First-principles data

We ran MACE-MPA-0 (machine-learned potential) on neutral Ni_Co in RuCoNiAl in F-43m, #216 (32-atom cell, from the pure elements) and found that its ΔEf is -0.28 eV.

We ran SevenNet-0+D3(BJ) (machine-learned potential) on neutral V_La in La₂Si₃O₉ in P6₃/m, #176 (28-atom cell, from the pure elements) (remark: doubtful) and found that its ΔEf is 15.17 eV.